{"formula": "NbTaLi2O6", "sg": "R3", "case": "(0001) biaxial strain, ε = -0.8%", "xc": "PBEsol0", "calculated minimum direct energy gap [eV]": 5.764}
{"formula": "Ta2ScYO8", "sg": "C2", "xc": "r²SCAN+rVV10", "calculated minimum direct energy gap [eV]": 4.369}
{"formula": "zirconium monocarbide (ZrC)", "sg": "P6_3mc", "case": "P63mc configuration 2 prior to optimization", "xc": "LDA", "calculated minimum direct energy gap [eV]": 0.664}
{"formula": "In4Te2SeS", "sg": "P3m1", "case": "-3% biaxial strain in the (0001) plane", "xc": "PBE+rVV10L", "calculated minimum direct energy gap [eV]": 0.200}